Computed values

Formula; Space group; System; Theory; Remark; Result
TmAgSi(10-10) surface; P-62m; terminated by a half-occupied layer of TmAgSi over Ag; r²SCAN; -; surface formation energy 1.57 J/m²
rubidium cadmium trichloride; Pnma; vacant Cd site; r²SCAN+rVV10 with HSE06 band edges; -; "number of unpaired spins in charge state +2 0.00; number of unpaired spins in charge state +1 1; number of unpaired spins in charge state 0 0.00; number of unpaired spins in charge state -1 1; number of unpaired spins in charge state -2 0.00"
Ta5Al3C; P63/mcm; (0001) surface, ending in Ta2C over Ta3Al3 and, on the other side, ending in Ta3Al3 over Ta2C; r²SCAN; -; "average surface energy 2.87 J/m²; tensile surface stress averaged over both faces and all in-plane directions 1.0 N/m"
Cu2CdSiSe2S2; C2; substitutional N on the S site, at the defect's most favorable μ limit; r²SCAN with HSE06 band edges; further charges may be stable; "defect formation energy of the 0 charge state for EF at the valence band edge 2.90 eV; defect formation energy of the -1 charge state for EF at the valence band edge 3.47 eV"
SrSnF6; Fm-3m; (100) surface, ending in F over SrSnF4, from the bulk band edges; r²SCAN; -; electron affinity χ 3.46 eV
Mg2GeSiN4; Pmn2_1; vacant N site, 2a site (0, 0.64, 0.65), most favorable growth conditions for the defect; r²SCAN with HSE06 band edges; further charges may be stable; "defect formation energy of the +2 charge state for EF at the valence band edge -0.09 eV; defect formation energy of the +1 charge state for EF at the valence band edge 0.17 eV; defect formation energy of the 0 charge state for EF at the valence band edge 3.04 eV; defect formation energy of the -1 charge state for EF at the valence band edge 6.44 eV"
Ca5Ge3; I4/mcm; (001) surface, ending in half a plane of Ge over 2 Ca; r²SCAN; -; work function 3.92 eV
indium gallium zinc oxide; P2/m; defect pair of substitutional N on the O site and substitutional F on the O site, ordered alloy; r²SCAN; -; "(+3/+1) thermodynamic transition level above the valence band edge -0.55 eV; (+1/0) thermodynamic transition level above the valence band edge 0.66 eV"